{"compound": "α-As2Te3", "system": "Rh_{As}, 4i lattice site, nearest-neighbour shell of 6 Te atoms, mean separation 2.87 Å", "method": "r2SCAN+rVV10", "d_NN(Rh–Te) at q = 0 [Å]": 2.62, "rhodium displacement from the lattice site in the 0 charge state [Å]": 0.15}